HSE06 predicts that CuNi2O3 in C2/m has a magnetic moment per atom of 0.00 μ_B/atom.

HSEsol gives SrZnHf2O6 in R3, No. 146 a magnetic moment per atom of 0.00 μ_B/atom.

HSEsol predicts that Tl3InCl6 in C2/m, No. 12 has a magnetic moment per atom of 0.00 μ_B/atom.

r2SCAN gives K3SbTe4 in I-43m, No. 217 a magnetic moment per atom of 0.00 μ_B/atom.

r2SCAN gives Cs2NiO3 in C2/c, No. 15 a magnetic moment per atom of 0.00 μ_B/atom.

r2SCAN predicts that TmPt4Tl in F-43m, No. 216 (remark: 4f moments left out) has a magnetic moment per atom of 0.00 μ_B/atom.

r2SCAN+rVV10 gives PbIF in I4/mmm a magnetic moment per atom of 0.00 μ_B/atom.

HSE06 predicts that CsZn4As3 in P4/mmm, No. 123 has a magnetic moment per atom of 0.00 μ_B/atom.

PBEsol predicts that LuIrGe in Pnma, No. 62 has a magnetic moment per atom of 0.00 μ_B/atom.

r2SCAN+rVV10 gives NiI4 in C2/m, No. 12 a magnetic moment per atom of 0.39 μ_B/atom.

r2SCAN+U gives W2MoO6 in P42/mnm a magnetic moment per atom of 0.67 μ_B/atom.

HSE06 gives Ag3Cl2 in F-43m, No. 216 a magnetic moment per atom of 0.00 μ_B/atom.

HSE06 gives TiBAsO6 in Ima2 a magnetic moment per atom of 0.00 μ_B/atom.

r2SCAN+rVV10 gives wurtzite MgSe a magnetic moment per atom of 0.00 μ_B/atom.

r2SCAN predicts that CaZnSn in F-43m has a magnetic moment per atom of 0.00 μ_B/atom.

r2SCAN+rVV10 predicts that LaTiO3(OH) in Aem2, No. 39 has a magnetic moment per atom of 0.00 μ_B/atom.